With r2SCAN+SOC, we obtain for TaNbVN3 (P-6, hexagonal) a calculated electronic band gap of 0.00 eV.
Calculations on MgH4O2Br2 (C2/m) with HSE06 yield a calculated electronic band gap of 5.61 eV.
Calculations on Cs3H2F (Immm, orthorhombic) (P = 1.5 GPa) with PBEsol yield a calculated electronic band gap of 2.54 eV.
With HSE06, we obtain for CsRbHOBr (P1, triclinic) (in the CsRbHOCl lattice) a calculated electronic band gap of 4.80 eV.
With MS2, we obtain for Zr4C3N (Pm-3m, cubic) (in the Ti4C3N lattice) a calculated electronic band gap of 0.00 eV.
With HSE06, we obtain for InBiSbTe (P-1) a calculated electronic band gap of 0.00 eV.
Measurements on unstrained ZnSe (cubic, F-43m) find a band gap of 2.8 eV. Calculations on zinc-blende ZnSe (-3% axial strain in the [111] direction) with r2SCAN yield a calculated electronic band gap of 1.78 eV.
With HSEsol, we obtain for Cd2Pb3S3Se2 (Imm2, orthorhombic) a calculated electronic band gap of 1.44 eV.